Computed values

α-quartz GeO<sub>2</sub>, Mg substituting for Ge; HSE06 (remark: the host may rearrange around Mg_Ge(0)); (0/-1) defect level above the top of the valence band: 2.44 eV; (0/-1) defect level below the bottom of the conduction band: 3.02 eV
(11-20)-oriented 14H-CSi surface (space group P3m1, No. 156), terminated by CSi over CSi, from the bulk band edges; HSE06; ionization potential: 6.50 eV [measured: CSi (phase not stated): ionisation energy = 6.5 eV (approximate value)]
Sc2Te3 (space group C2/m), (010) surface, ending in ScTe2 over Sc2Te2; r²SCAN+rVV10; shift of the outer Sc atoms toward the vacuum, relative to the slab midplane: -0.38 angstrom; shift of the outer Te atoms toward the vacuum, relative to the slab midplane: 0.10 angstrom
Cu2ZnO4 (space group Fd-3m), (111) surface, ending in half a plane of Cu over O; r2SCAN; offset of occupied surface levels above the VB edge: 0.30 eV; mean of the two principal surface stresses (tension positive): -0.4 N/m
(14-50)-oriented rhombohedral BaF<sub>6</sub>Ge surface (space group R-3, No. 148), terminated by F (out of BaGeF<sub>2</sub>) over a half layer of F, a half layer of F, BaGeF (out of BaGeF<sub>2</sub>) and 2 F, from the bulk band edges; r2SCAN; ionization potential: 9.75 eV
chalcopyrite As<sub>2</sub>CdSn, Sn antisite on the Cd site, growth conditions giving the lowest defect formation energy; r²SCAN+rVV10 with HSE06 band edges (remark: further charges may be stable); defect formation enthalpy with the Fermi energy at midgap: -0.01 eV
tetragonal AuCsO (space group I4/mmm, No. 139), neutral O vacancy, O-rich; r²SCAN+rVV10; formation energy: 2.68 eV
Al2O3, O migration by the vacancy mechanism, θ-phase, charge +2; r2SCAN (remark: not checked against measurements); single-hop energy barrier at the third-shortest hop distance of 2.70 Å: 2.76 eV
(1 0 0)-oriented orthorhombic B<sub>4</sub>MnVW<sub>2</sub> surface (space group Pmm2, No. 25), terminated by VWB<sub>2</sub> over WMnB<sub>2</sub>; r2SCAN; work function φ: 4.40 eV
orthorhombic ordered PbZr<sub>0.2</sub>Ti<sub>0.8</sub>O<sub>3</sub> (space group Cmm2, No. 35), interstitial H atom; HSE06; (+1/-1) defect level above the top of the valence band: 2.96 eV; (+1/-1) defect level below the bottom of the conduction band: 0.24 eV
half-Heusler MnIrSb (space group F-43m), (100) surface, ending in half a plane of Ir over MnSb; r2SCAN; mean of the two principal surface stresses (tension positive): 0.8 N/m
rhombohedral Ba<sub>6</sub>Ni<sub>5</sub>O<sub>15</sub> (space group R32, No. 155); r²SCAN+U; mean atomic volume: 13.9 Å3/atom
Mo2Se3S (space group P3m1); r²SCAN+rVV10 with HSE06 band edges; p-type Fermi-level pinning energy relative to the valence band maximum: -1.36 eV; n-type Fermi-level limit below the conduction band edge: -1.08 eV
Hf<sub>x</sub>Ta<sub>1−x</sub>C (x = 0.233) (space group Fm-3m, No. 225), randomly mixed alloy; r2SCAN; mean atomic volume: 11.4 Å3/atom
double perovskite La<sub>2</sub>O<sub>6</sub>TiZn, Ti vacancy, growth conditions giving the lowest defect formation energy; r²SCAN with HSE06 band edges; defect formation enthalpy with the Fermi energy at midgap: 1.22 eV
CaHgPb (space group P63/mmc), (10-10) surface, ending in HgPb over 2 Ca; r2SCAN; mean of the two principal surface stresses (tension positive): 2.1 N/m